Computed values

Task: estimate the HSE06+D3(BJ)//r²SCAN+rVV10 result for a 4-atom Ru cluster on hydroxylated α-Al2O3(0001), with 15.3 bridging OH per nm² (unreacted with the surface) (remark: the same calculation in r2SCAN+rVV10 missed its lab check; its magnetic state differs between methods; the flat form isn't level).
Answer: energy of the heaped or upright form less the flat-lying form 0.05 eV

Task: estimate the r²SCAN+rVV10 result for a 4-atom Mo cluster on TiN(111), with a full layer of O in the places of the next N, and H on one O in three (unreacted with the surface) (remark: this method missed its lab check; rests on an intact structure that is metastable against reacting with the surface; an idealized termination).
Answer: energy of the heaped or upright form less the flat-lying form -0.47 eV

Q: What does DFT-PBEsol give for Cu_n (n = 4) on an α-cristobalite SiO$_2$(101) slab with 4.9 surface Si-H bonds per nm² (unreacted with the surface) (remark: the same calculation in r2SCAN+rVV10 missed its lab check; rests on an intact structure that is metastable against reacting with the surface)?
A: The energy of the heaped or upright form less the flat-lying form is 0.97 eV.

Q: What does rev-vdW-DF2 give for a 6-atom Cu cluster on bare Si(100), with buckled dimers (p(2×2)) (unreacted with the surface) (remark: the same calculation in r2SCAN+rVV10 missed its lab check; an atom lies within the surface)?
A: The energy of the heaped or upright form less the flat-lying form is 0.51 eV.

Task: estimate the RPBE result for a 5-atom Ir cluster on bare β-Mo2N(001) (unreacted with the surface) (remark: the same calculation in r2SCAN+rVV10 missed its lab check; rests on an intact structure that is metastable against reacting with the surface).
Answer: energy of the heaped or upright form less the flat-lying form 0.11 eV

Task: estimate the DFT-PBEsol result for the m-HfO$_2$($\bar{1}$11)-supported Ru_3 cluster (bare support) (unreacted with the surface) (remark: the same calculation in r2SCAN+rVV10 missed its lab check; the flat form isn't level).
Answer: energy of the heaped or upright form less the flat-lying form 0.48 eV

Task: estimate the DFT-PBEsol result for a 6-atom Sn cluster on monolayer WSe2 (unreacted with the surface) (remark: the same calculation in r2SCAN+rVV10 missed its lab check; the flat form isn't level).
Answer: energy of the heaped or upright form less the flat-lying form -1.14 eV

Q: What does r²SCAN+rVV10 give for the clean MgO(100) surface with an adsorbed Sn_5 cluster (unreacted with the surface) (remark: this method missed its lab check; the flat form isn't level)?
A: The energy of the heaped or upright form less the flat-lying form is -0.18 eV.

Task: estimate the r²SCAN+rVV10 result for the clean GaN(10$\bar{1}$0) surface with an adsorbed Au_3 cluster (unreacted with the surface) (remark: this method missed its lab check; the flat form isn't level).
Answer: energy of the heaped or upright form less the flat-lying form 0.59 eV

Task: estimate the RPBE result for In_6 cluster adsorbed on Ru(0001) (unreacted with the surface) (remark: the same calculation in r2SCAN+rVV10 missed its lab check; a larger cell may hold a lower, longer shape; the heaped form may be barely stable, or a saddle).
Answer: energy of the heaped or upright form less the flat-lying form 0.96 eV

Task: estimate the r²SCAN+rVV10 result for a 3-atom copper cluster supported on monolayer HfS$_2$ in the 1T phase (unreacted with the surface) (remark: this method missed its lab check; the flat form isn't level).
Answer: energy of the heaped or upright form less the flat-lying form -0.19 eV

Q: What does DFT-PBEsol give for a 6-atom Bi cluster on Ta(110) (unreacted with the surface) (remark: the same calculation in r2SCAN+rVV10 missed its lab check; a larger cell may hold a lower, longer shape)?
A: The energy of the heaped or upright form less the flat-lying form is 4.88 eV.

Q: What does DFT-PBEsol give for Ni_2 on monolayer h-BN (unreacted with the surface) (remark: the same calculation in r2SCAN+rVV10 missed its lab check)?
A: The energy of the heaped or upright form less the flat-lying form is 0.03 eV.

Task: estimate the DFT-PBEsol result for the clean GaAs(110) surface with an adsorbed Al_5 cluster (unreacted with the surface) (remark: the same calculation in r2SCAN+rVV10 missed its lab check; the flat form isn't level).
Answer: energy of the heaped or upright form less the flat-lying form 0.70 eV

Q: What does DFT-PBEsol give for a 5-atom Pt cluster on a free monolayer of MoS2, with one top S in 16 missing (unreacted with the surface) (remark: the same calculation in r2SCAN+rVV10 missed its lab check; the flat form isn't level)?
A: The energy of the heaped or upright form less the flat-lying form is -1.25 eV.